Li3B2 (space group No. 141) by DFT (r2SCAN) → density 1.09 g/cm³, cohesive energy 3.38 eV/atom, states at Fermi level 0.326 per eV per atom
Rb4Ta3SbO12 (space group R3m) by hybrid DFT (HSE06) → density 7.62 g/cm³
ScCo2Be3 (space group P6/mmm) by DFT (PBEsol) → density 4.86 g/cm³, states at Fermi level 0.87 per eV per atom
Ba2PdTe4 (space group Immm) by r2SCAN+rVV10 → density 6.26 g/cm³, energy above competing phases 148 meV/atom, cohesive energy 3.91 eV/atom, states at Fermi level 0.34 per eV per atom
Lu2C2Te (space group C2/m) by r2SCAN+rVV10 → density 9.16 g/cm³, energy above competing phases 23 meV/atom, cohesive energy 6.27 eV/atom, states at Fermi level 0.32 per eV per atom
CsSbO2 (space group No. 28) by r2SCAN+rVV10 → density 4.95 g/cm³, energy above competing phases 39 meV/atom, cohesive energy 3.96 eV/atom
CsB2C4 (space group No. 187) by DFT (r2SCAN) → density 2.58 g/cm³, cohesive energy 4.89 eV/atom, states at Fermi level 0.318 per eV per atom
MgHf2RuRh2 (space group No. 123) by DFT (PBEsol) → density 11.82 g/cm³, states at Fermi level 0.26 per eV per atom
Y3Tl4Ge (space group I4/mcm) by DFT (r2SCAN) → density 9.36 g/cm³, energy above competing phases 50 meV/atom, cohesive energy 3.56 eV/atom, states at Fermi level 0.37 per eV per atom
rock-salt copper monoiodide by r2SCAN+rVV10 → density 6.95 g/cm³, energy above competing phases 221 meV/atom, cohesive energy 2.77 eV/atom [experiment: CuI (F-43m): cohesive energy 2.66 eV per atom (heats of formation); CuI (cubic, F-43m): density 5.62 g/cm³]
Cs2NiP (space group P21/m) by DFT (PBEsol) → density 3.67 g/cm³, states at Fermi level 0.78 per eV per atom
Zr6PdAl (space group No. 200) by r2SCAN+rVV10 → density 6.89 g/cm³, energy above competing phases 51 meV/atom, cohesive energy 5.80 eV/atom, states at Fermi level 1.19 per eV per atom
Li7F (space group No. 164) by r2SCAN+rVV10 → density 0.83 g/cm³, energy above competing phases 36 meV/atom, cohesive energy 2.29 eV/atom, states at Fermi level 0.32 per eV per atom
K3Nb3O6(BO3)2 (space group No. 157) by r2SCAN+rVV10 → density 3.85 g/cm³, energy above competing phases 4 meV/atom, cohesive energy 6.28 eV/atom
disilver sulfide (Ag2S) (space group No. 63) by r2SCAN+rVV10 → density 7.09 g/cm³, energy above competing phases -46 meV/atom, cohesive energy 3.25 eV/atom [experiment: Ag2S (P21/c): cohesive energy 3.03 eV per atom (heats of formation); Ag2S (acanthite, P21/c): density 7.2 g/cm³ (printed as specific gravity)]
Ba2SrUO6 (space group No. 148) by DFT (PBEsol) → density 6.78 g/cm³
AuBr2Cl (space group No. 12) by r2SCAN+rVV10 → density 5.40 g/cm³, energy above competing phases 39 meV/atom, cohesive energy 2.25 eV/atom
MnRhAl2 (space group No. 123) by DFT (r2SCAN) → density 6.50 g/cm³, cohesive energy 4.64 eV/atom, states at Fermi level 0.363 per eV per atom
nitryl chloride (NO2Cl) (space group No. 113) by optB86b-vdW → density 1.78 g/cm³
Na7S2Cl3 (space group No. 156) by r2SCAN+rVV10 → density 1.85 g/cm³, energy above competing phases 73 meV/atom, cohesive energy 3.14 eV/atom
BaMg5In2Te (space group No. 139) by r2SCAN+rVV10 → density 4.11 g/cm³, energy above competing phases 101 meV/atom, cohesive energy 2.58 eV/atom, states at Fermi level 0.31 per eV per atom
Li6Zr4S11 (space group No. 2) by DFT (r2SCAN) → density 3.19 g/cm³, cohesive energy 4.78 eV/atom
AcAgSb2 (space group Imm2) by DFT (r2SCAN) → density 8.32 g/cm³, energy above competing phases -64 meV/atom, cohesive energy 3.69 eV/atom, states at Fermi level 0.17 per eV per atom
Li2Nd2Ti3O10 (space group P21/c) by DFT (r2SCAN) → density 5.25 g/cm³, energy above competing phases 4 meV/atom
BaNiBeP2 (space group I-4m2) by DFT (PBEsol) → density 5.13 g/cm³, states at Fermi level 0.55 per eV per atom
LiInI (space group P4/nmm) by r2SCAN+rVV10 → density 5.07 g/cm³, energy above competing phases 62 meV/atom, cohesive energy 2.76 eV/atom, states at Fermi level 0.14 per eV per atom
RaSeO4 (space group I41/a) by DFT (r2SCAN) → density 6.06 g/cm³, cohesive energy 4.37 eV/atom
TiSn2O4 (space group No. 135) by r2SCAN+rVV10 → density 5.47 g/cm³, energy above competing phases 28 meV/atom, cohesive energy 5.58 eV/atom
TlLaO2 (space group No. 160) by DFT (r2SCAN) → density 7.94 g/cm³, energy above competing phases 111 meV/atom, cohesive energy 5.36 eV/atom
rubidium lead trichloride (RbPbCl3) (space group No. 161) by r2SCAN+rVV10 → density 3.96 g/cm³, energy above competing phases 43 meV/atom, cohesive energy 3.35 eV/atom
InNbOF4 (space group No. 5) by r2SCAN+rVV10 → density 4.55 g/cm³, cohesive energy 5.13 eV/atom
germanium(II) sulfide (GeS) (space group No. 63) by r2SCAN+rVV10 → density 4.33 g/cm³, energy above competing phases 88 meV/atom, cohesive energy 3.78 eV/atom [experiment: GeS (Pnma): cohesive energy 715 kJ/mol (heats of formation); GeS (amorphous): density 3.31 g/cm³ (red-brown form, specific gravity)]